* nickel disilicide (110) contact to single-layer h-BN: r2SCAN+rVV10 with HSE06 band edges electron barrier height 3.318 eV, hole barrier height 2.303 eV
* PdHg(101)/titanium dioxide (110) (P4₂/mnm) contact: r2SCAN+rVV10 with HSE06 band edges (remark: this method failed a lab check: a barrier's change between two metals on one substrate) electron barrier height 0.52 eV, hole barrier height 2.85 eV
* trinickel aluminide on top of gallium nitride (0001): r2SCAN with HSE06 band edges (remark: this method failed its lab check) electron barrier height 1.71 eV, hole barrier height 1.45 eV
* N in place of Si at the interface of NiSi(212) on Si(001), 1.69×10¹⁴ per cm²: DFT (r2SCAN) (remark: another sort of site lies lower; an idealized interface; this method failed its lab check) ΦBn 0.56 eV, ΦBp 0.22 eV
* amorphous B0.7Dy0.3O1.5 on 4H-SiC: r2SCAN with hybrid band edges (remark: a learned potential made the glass; this method failed a lab check: barrier for electrons; 4f levels left out) conduction band offset (insulator minus the semiconductor) 2.364 eV
* Cmcm TiSi2(010) on R-3c ScBO3(10-14): r2SCAN+rVV10 with HSE06 band edges (remark: this method failed a lab check: a barrier's change between two metals on one substrate) electron barrier height 1.50 eV, hole barrier height 4.81 eV
* niobium disilicide on top of cadmium selenide (0001): r2SCAN with HSE06 band edges (remark: this method failed a lab check: a barrier's change between two contacts on one III–V crystal; this method failed a lab check: a barrier's change between two nitrides or other such compounds on Si or Ge) electron barrier height -0.28 eV, hole barrier height 1.69 eV
* AuSn(101̄0)/zinc tin arsenide (110) contact: r2SCAN+rVV10 with HSE06 band edges (remark: this method failed a lab check: a barrier's change between two metals on one substrate) electron barrier height 0.25 eV, hole barrier height 0.39 eV
* PtIn2 on AlN(000-1): r2SCAN with HSE06 band edges (remark: this method failed its lab check) electron barrier height 3.19 eV, hole barrier height 2.42 eV
* ruthenium on top of zinc selenide (110): r2SCAN with HSE06 band edges (remark: this method failed a lab check: a barrier's change between two contacts on one III–V crystal; this method failed a lab check: a barrier's change between two nitrides or other such compounds on Si or Ge) electron barrier height 0.68 eV, hole barrier height 1.61 eV
* AuSn on top of 6H-SiC(0001̄): r2SCAN with HSE06 band edges (remark: this method failed its lab check) electron barrier height 1.63 eV, hole barrier height 1.28 eV
* nickel monosilicide on top of InAlP₂(001): r2SCAN with HSE06 band edges (remark: this method failed a lab check: a barrier's change between two contacts on one III–V crystal; this method failed a lab check: a barrier's change between two nitrides or other such compounds on Si or Ge) electron barrier height 1.02 eV, hole barrier height 1.21 eV